AgCuF4 (C2/c) by r2SCAN+U -> mean Bader charge on silver atoms 1.30 e, mean Bader charge on copper atoms 1.45 e, mean Bader charge on fluorine atoms -0.69 e
Y6Pd2Ga (Immm, #71) by r2SCAN meta-GGA -> mean Bader charge on yttrium atoms 1.15 e, mean Bader charge on palladium atoms -2.26 e, mean Bader charge on gallium atoms -2.36 e
ordered Cs0.5Rb0.5PbSb (P3m1, #156) by r2SCAN+rVV10 -> mean Bader charge on cesium atoms 0.68 e, mean Bader charge on rubidium atoms 0.73 e, mean Bader charge on lead atoms 0.01 e, mean Bader charge on antimony atoms -0.71 e
Ca6AuSb2 (P-62m) by r2SCAN+rVV10 -> mean Bader charge on calcium atoms 1.31 e, mean Bader charge on gold atoms -3.34 e, mean Bader charge on antimony atoms -2.26 e